{"compound": "Cu4InAl", "space_group": "F-43m", "method": "DFT-r2SCAN", "volume [Å³/atom]": 13.7}
{"compound": "C13H14Cl2F6N3P", "space_group": "P-1", "method": "r2SCAN+rVV10", "volume [Å³/atom]": 10.1}
{"compound": "PdPt2In2", "space_group": "C2/c", "method": "DFT-r2SCAN", "volume [Å³/atom]": 17.2}
{"compound": "Sc3Ru3Ge2Si", "space_group": "P-62m", "method": "DFT-r2SCAN", "volume [Å³/atom]": 15.7}
{"compound": "La2PdAg", "space_group": "P2_1/m", "method": "DFT-r2SCAN", "volume [Å³/atom]": 27.3}
{"compound": "Ra5CmO6", "space_group": "C2/m", "method": "DFT-r2SCAN", "volume [Å³/atom]": 21.7}
{"compound": "Na2TlInCl6", "space_group": "R3", "method": "r2SCAN+rVV10", "volume [Å³/atom]": 26.8}
{"compound": "MnIn2F8", "space_group": "C2/m", "method": "r2SCAN+U", "volume [Å³/atom]": 13.4}